Calculated properties

compound, space group, case, method, remark, result
Ga2S2Se, #109, "neutral gallium vacancy defect (Vac(Ga)), 40-atom cell", DFT (PBEsol), -, theoretical energy separation between the highest filled and lowest empty states 0.327 eV
pyrite-type stannic oxide, -, "silicon on the oxygen site (Si(O)), 1 in 16", DD-RSH-CAM, -, theoretical energy separation between the highest filled and lowest empty states 1.750 eV
GeCu2O4, #15, "zinc on the germanium site (Zn(Ge)), 1 in 4", HSE03, -, theoretical energy separation between the highest filled and lowest empty states 0.241 eV; cell spin magnetic moment 2 Bohr magnetons; maximum atom-resolved spin moment 0.752 Bohr magnetons
Ga2Al6As5Sb3, Cm, "neutral As vacancy (site 3 of 5), 32-atom cell", DFT (PBEsol), -, theoretical energy separation between the highest filled and lowest empty states 0.000 eV
BaSrTiSe4, #11, "niobium on the titanium site (Nb(Ti)), 1 in 4", ωB97X, -, theoretical energy separation between the highest filled and lowest empty states 6.414 eV; cell spin magnetic moment 1 Bohr magnetons; maximum atom-resolved spin moment 0.697 Bohr magnetons
In3GaAs3Sb, #1, "neutral interstitial arsenic (As(i)), 32-atom cell", r2SCAN meta-GGA, -, theoretical energy separation between the highest filled and lowest empty states 0.000 eV
HgZn2SeTe2, Cm, -, DFT-LDA, -, theoretical energy separation between the highest filled and lowest empty states 0.020 eV
KGdS2, #166, "neutral gadolinium vacancy defect (Vac(Gd)), 28-atom cell", HSE06 hybrid DFT, "doubtful: the k-mesh, or the interpolation on it, may be too coarse", theoretical energy separation between the highest filled and lowest empty states 0.070 eV
CoC14N2H18O5, #6, "phosphorus on the oxygen site (P(O)) (site 1 of 5), 1 in 5", HSE06 hybrid DFT, -, theoretical energy separation between the highest filled and lowest empty states 1.978 eV; cell spin magnetic moment 2 Bohr magnetons; maximum atom-resolved spin moment 2.341 Bohr magnetons
Ca2PdH4, #139, "rhodium on the palladium site (Rh(Pd)), 1 in 5", HSE06 hybrid DFT, "doubtful: the run may have ended in a false, metastable or unconverged electronic or spin state", theoretical energy separation between the highest filled and lowest empty states 0.000 eV; cell spin magnetic moment 0.500 Bohr magnetons; maximum atom-resolved spin moment 0.301 Bohr magnetons
cobalt pyroborate, #2, "aluminum on the cobalt site (Al(Co)) (site 2 of 2), 1 in 8", N12, -, theoretical energy separation between the highest filled and lowest empty states 0.000 eV
MgNiF5, #15, "neutral interstitial magnesium (Mg(i)), 28-atom cell", HSE06 hybrid DFT, not the ground state, theoretical energy separation between the highest filled and lowest empty states 0.144 eV; cell spin magnetic moment 8 Bohr magnetons; maximum atom-resolved spin moment 2.152 Bohr magnetons